DFT results

At the HSE12s level, the point defect Y(La) (site 2 of 2) in Pt2CoIrLa6 (R3, no. 146) (1/24 substitution) shows a density of states within about 0.4 eV of the Fermi level of 0.657 states/eV per atom.
At the HSE06+D3(BJ) level, the point defect Br(S) in 1T-titanium disulfide (P-3m1, no. 164) (12.5% Br doping) (remark: doubtful: a missing or small moment may come from starting with too little spin, or none) shows a calculated gap between filled and empty levels of 0.000 eV.
At the HSE06 level, the point defect V(Ir)× in Al4Cu2NiIr (Cmm2, no. 35) (32-atom cell, μi = μi(pure element)) (remark: doubtful: it includes the strain energy of another functional's geometry) shows a defect formation energy of 3.41 eV.
At the r2SCAN-L level, the point defect As(Mg) in magnesium germanium phosphide (MgGeP2) (I-42d, no. 122) (1/8 substitution) (remark: doubtful) shows a substitution energy of 3.28 eV.
At the r2SCAN level, the point defect V(As)× in AlB3P3As (Pm, no. 6) (calculated in a cell of 32 atoms) shows a net spin moment of the cell of 0.926 μB and a largest spin moment on one atom of 0.308 μB.
According to r2SCAN, IrTa8(110) (I4/mmm, no. 139) (6.8 Å thick) has a work function of 4.86 eV.
At the SCAN+rVV10 level, a thin (110)-oriented layer of InFeTi2 (~8 Å thick, indexed on the ordered crystal's axes, outermost In replaced by Al) shows a calculated band gap of 0.00 eV.
According to PBEsol, IrNiMoHg (I4/mmm, no. 139) has a longitudinal speed of sound in a polycrystal of 4.522 km/s, a transverse speed of sound in a polycrystal of 2.258 km/s and an elastic Debye temperature of 307.0 K.
At the r2SCAN level, BaCaRu2O8 (R-3) shows a largest spin moment on one atom of 0.920 μB.
According to PBEsol, Ga2Al2Se3S2 (Cm, no. 8) has a density of states within about 0.4 eV of the Fermi level of 0.208 states/eV per atom and an energy of mixing from Al4Se3S2 and Ga4Se3S2 in the C2/m structure of -32.89 meV/atom.
According to PET-OMat-S (machine-learned potential), In2ZnSe2S2 (Cmm2, no. 35) has a volume of 26.5 Å³ per atom.
According to r2SCAN+D3(BJ), VNbO5(010) (P21/m, no. 11) (5.5 Å thick) has a surface energy of 0.70 J/m².
At the r2SCAN level, the point defect V(Ta)× in Mo3W2Ta3 (R-3m, no. 166) (32-atom cell, μi = μi(pure element)) shows a defect formation energy of 5.09 eV.
At the SevenNet-l3i5 (machine-learned potential) level, NbTa3BaO6 (Pmmm, no. 47) shows an energy of mixing from BaNb4O6 and BaTa4O6 in the P4/mmm structure of -14.33 meV/atom.
According to PET-OMat-S (machine-learned potential), Zn substituting for Pt in FeCoPtNi5 (P4/mmm) (1 in 4) has a substitution energy of -0.19 eV.
At the r2SCAN+SOC level, a neutral Ta-on-Ti antisite in ZrTiTa2N4 (Pmm2) (32-atom cell) shows a density of states within about 0.4 eV of the Fermi level of 0.339 states/eV per atom.
At the r2SCAN level, Ba4Rh2AgAuN2 (I4/mmm) shows a bulk modulus of 63 GPa.
At the PBEsol+D3(BJ) level, ZnCuTe2(11-20) (P3m1, no. 156) (6.2 Å thick) shows a work function of 5.31 eV.
At the GW (G0W0@r2SCAN) level, AsOF (Pna21, no. 33) shows a calculated widest gap near the Fermi level of 6.627 eV and a calculated gap between filled and empty levels of 6.627 eV.
According to PET-OMAD-S (machine-learned potential), the point defect V(Sn)× (site 2 of 2) in BiSn5Y8 (I-4, no. 82) (28-atom cell, μi = μi(pure element)) has a defect formation energy of 3.02 eV.
According to SevenNet-l3i5 (machine-learned potential), Sn4Ir4In2Ca (I-42m, no. 121) has a lowest optical phonon at the zone centre (negative if imaginary) of 52.96 cm⁻¹.
According to r2SCAN, Co5MoTi6(001) (Immm, no. 71) (18.8 Å thick) (remark: doubtful) has a density of states within about 0.2 eV of the Fermi level of 0.594 states/eV per atom, a spin polarisation near the Fermi level of 19.08 % and a largest spin moment on one atom of 1.334 μB.
According to MACE-MPA-0 (machine-learned potential), BaCuO2 (P3121) has a shear modulus (Hill average) of 31.75 GPa, a Young's modulus (Hill average) of 83.49 GPa, an elastic constant C11 of 114.6 GPa, an elastic constant C12 of 53.36 GPa, an elastic constant C13 of 54.81 GPa and an elastic constant C33 of 120.9 GPa.
At the r2SCAN+rVV10 level, a neutral Hf vacancy in K2PbHfSe4 (P2/m) (32-atom cell, from the pure elements) shows a defect formation energy of 6.79 eV.